Computed values

compound	symmetry	theory	formation enthalpy [eV/atom]
In2SeS	R-3m	r2SCAN meta-GGA	-0.5